formula & space group & system & functional & remark & formation energy [eV/atom] & observed \\
\hline
P2S3 & C2/m & - & optB86b-vdW & doubtful: it includes the strain energy of another functional's geometry & -0.15 & P2S3 (phase not stated): formation enthalpy -19.2 kcal/mol, or -0.167 eV/atom (298 K) \\
monoclinic InGaO3 & C2/m, no. 12 & - & PBEsol & doubtful: it includes the strain energy of another functional's geometry & -1.74 & - \\
GaAlBiAs & I212121, no. 24 & - & r2SCAN & doubtful: it includes the strain energy of another functional's geometry & -0.24 & - \\
AuAg & P-6m2 & - & PBE & - & -0.04 & Ag0.5Au0.5 (alloy, Fm-3m): formation enthalpy -0.95 kcal/mol (solid solution) \\
Sc3In5BAl3N12 & P31m, no. 157 & - & BLYP & doubtful: it includes the strain energy of another functional's geometry & -0.88 & - \\
rutile-type silicon dioxide & - & - & MACE-MPA-0+D3(BJ) (machine-learned potential) & - & -2.90 & formation enthalpy -874.4 kJ/mol (stishovite, 298 K) \\
copper(II) oxide (CuO) & P42/mmc, no. 131 & - & PBEsol & - & -0.62 & CuO (monoclinic, C2/c): formation enthalpy -157.3 kJ/mol \\
Hg5S3Se2 & R3m & - & PET-OMat-S (machine-learned potential) & - & -0.15 & - \\
ordered Mg0.25Zn0.75S0.75Te0.25 & Amm2, no. 38 & - & LDA & - & -0.90 & - \\
Ge2TeSe & - & sheet & SCAN & doubtful: it includes the strain energy of another functional's geometry & -0.02 & - \\
Ag2CuNiAu4Sn4 & C2/m, no. 12 & - & LAK & doubtful: it includes the strain energy of another functional's geometry & 0.06 & - \\
barium hydride (BaH2) & Pnma, no. 62 & - & r2SCAN & - & -0.64 & formation enthalpy -177 kJ/mol (298 K) \\
Ga2Al4PAs5 & P3m1, no. 156 & - & PET-OMat-S (machine-learned potential) & - & -0.45 & - \\
PbSnSSe & R3m, no. 160 & - & PBE & - & -0.48 & - \\
cotunnite-type barium iodide & - & - & r2SCAN & doubtful: it includes the strain energy of another functional's geometry & -2.23 & formation enthalpy -144.7 kcal/mol, or -2.092 eV/atom (298.15 K) \\
Zr2RuPtNi2Si4 & C222 & - & r2SCAN & - & -0.86 & - \\
InSbSeTe2 & R3m, no. 160 & 2D form, 1-layer-thick film & PET-MAD-S 1.6+D3(BJ) (machine-learned potential) & - & -0.28 & - \\
MoRuP & P-62m, no. 189 & - & PET-OMat-S (machine-learned potential) & - & -0.49 & - \\
Mg2PbO4 & Fd-3m & - & PBEsol+D3(BJ) & doubtful: it includes the strain energy of another functional's geometry & -2.03 & - \\
Nb3N5 & Cmcm, no. 63 & - & PBE & doubtful: it includes the strain energy of another functional's geometry & -0.84 & - \\
beta-GaS & P63/mmc & sheet, 1 layer & LDA & doubtful: it includes the strain energy of another functional's geometry & -0.69 & - \\
TiSn2S3Se3 & P3m1 & - & r2SCAN+D3(BJ) & - & -0.78 & - \\
ordered In0.5Ga1.5S3 & R3, no. 146 & - & PBE & - & -0.50 & - \\
SbPO4 & P21/m & - & PBE & doubtful: it includes the strain energy of another functional's geometry & -1.87 & - \\
zirconium(IV) sulfide (ZrS2) & Pnma, no. 62 & - & r2SCAN+D3(BJ)-ATM & - & -1.77 & ZrS2 (α, P-3m1): formation enthalpy -577.39 kJ/mol, or -1.9948 eV/atom (298 K) \\
γ-SnF2 & P41212 & - & PBE & doubtful: it includes the strain energy of another functional's geometry & -2.25 & SnF2 (monoclinic, C2/c): formation enthalpy -649 kJ/mol \\
ordered Mg0.25Zn0.75Se & P-43m, no. 215 & - & PBEsol & - & -0.79 & - \\
VHf2NbO8 & I-4, no. 82 & - & r2SCAN & - & -3.26 & - \\
ordered Cs0.25Na0.75 & P4/mmm, no. 123 & - & PBEsol & - & 0.04 & - \\
Bi4PO4Cl & C2/m, no. 12 & - & PBE+D3(BJ) & doubtful: it includes the strain energy of another functional's geometry & -0.98 & - \\
Al5P3N2 & R3m, no. 160 & - & r2SCAN & doubtful: it includes the strain energy of another functional's geometry & -0.75 & - \\
NbWTe4 & Cm & - & vdW-DF-cx & doubtful: it includes the strain energy of another functional's geometry & -0.25 & - \\